Calculated properties

MACE-MPA-0 (machine-learned potential) run on Hf3ON [R3m] (remark: without LO-TO splitting) finished: highest optical phonon frequency at Γ = 432 cm-1
r2SCAN run on Ga2NAs [P-4m2, no. 115], +3% shear deformation between [110] and [001] (remark: without LO-TO splitting) finished: highest optical phonon frequency at Γ = 522 cm-1